r2SCAN+rVV10 run on Ba2Sb (I4/mmm), (103) facet finished: surface energy σ = 0.48 J/m²
r²SCAN run on ZrO2 (C2/m), (100) surface finished: surface energy σ = 0.73 J/m² [lab value: ZrO2 (monoclinic, P21/c): mean surface energy 3.4 J/m² (surface enthalpy, anhydrous surface, averaged over facets, calorimetry on nanoparticles)]